Computed values

crystal & space group & method & ΔHf [eV/atom] \\
\hline
orthorhombic Pr2ZnSn4 & No. 62 & r2SCAN & -0.61 \\
tetragonal K2PtH4 & No. 123 & PBE0 & -0.48 \\
triclinic NiVO3 & No. 2 & r²SCAN+U & -1.98 \\
Cd4SnGe2SiAs8 & P-4 & r²SCAN+rVV10 & -0.15 \\
VB2O4 & C2/c & r2SCAN & -2.50 \\
trigonal MoBS3 & No. 164 & r²SCAN+rVV10 & -0.78 \\
tetragonal BeAl2CSe2 & No. 119 & r2SCAN & -0.64 \\
ThCr2Si2-type SrPd2Sb2 & - & r²SCAN+rVV10 & -0.81 \\